Computed values

According to r2SCAN+rVV10 with HSE06 band edges, Cmcm ZrSi2(010) on C2/m As2Te3(201) (remark: this method failed a lab check: a barrier's change between two metals on one substrate) has a φBn of 0.30 eV and a φBp of 0.37 eV.
At the r2SCAN with HSE06 band edges level, ScCu2Ga on O-terminated diamond(111) (remark: this method failed its lab check) shows a φBn of 4.28 eV and a φBp of 1.02 eV.
At the r2SCAN+rVV10 with HSE06 band edges level, Fm-3m Pt(100) on P4/nmm SnO(001) (remark: this method failed a lab check: a barrier's change between two metals on one substrate) shows a φBn of 0.19 eV and a φBp of 0.05 eV.
At the r2SCAN with HSE06 band edges level, V on α-Ga2O3(11-20) (remark: this method failed its lab check) shows a φBn of -0.03 eV and a φBp of 4.66 eV.
At the r2SCAN+rVV10 level, Ga (010) in contact with fluorite-structured CoSi2 (110) shows a work of separation of 2.48 J m-2, a Wad (capped at 2γ_metal) of 2.48 J m-2, a θc of 29 ° and an interface spacing of 2.03 Å.
At the r2SCAN with HSE06 band edges level, a Ti3SiC2 contact to Ga2AsP (110) (remark: this method failed a lab check: a barrier's change between two contacts on one III–V crystal; this method failed a lab check: a barrier's change between two nitrides or other such compounds on Si or Ge) shows a φBn of 0.76 eV and a φBp of 1.04 eV.
At the r2SCAN+rVV10 with HSE06 band edges level, SrCaSi (001) deposited on YCuS2 (101) shows a valence band offset Ev(film) − Ev(substrate) of 2.02 eV and a conduction band offset Ec(film) − Ec(substrate) of 0.21 eV.
At the r2SCAN+rVV10 with HSE06 band edges level, F-43m BN(110) on Pnnm In4Te3(010) shows a valence band offset Ev(film) − Ev(substrate) of -3.36 eV and a conduction band offset Ec(film) − Ec(substrate) of 1.97 eV.
At the r2SCAN with HSE06 band edges level, a LaZn contact to 3C-SiC (110) (remark: this method failed its lab check) shows a φBn of 0.59 eV and a φBp of 1.64 eV.
At the HSE06 with spin–orbit coupling level, the InxAl1−xAs (x = 0.5)/InxAl1−xAs (x = 0.375) heterojunction grown on InP(001) shows a conduction band offset Ec(second layer) − Ec(first layer) of 0.172 eV, a valence band offset Ev(first layer) − Ev(second layer) of 0.010 eV, a calculated band gap Eg of the first layer of 1.429 eV and a calculated band gap Eg of the second layer of 1.611 eV.
According to r²SCAN, bismuth replacing silicon at the interface between type-A CoSi2(111) and Si(111) (0.65×10¹⁴/cm²) (remark: an idealized interface; this method failed its lab check) has an electron Schottky barrier height shift, doped minus undoped of -0.04 eV.
According to r2SCAN+rVV10 with HSE06 band edges, Ge (100) deposited on SiS2 (010) has a valence band offset Ev(film) − Ev(substrate) of 2.75 eV and a conduction band offset Ec(film) − Ec(substrate) of -0.46 eV.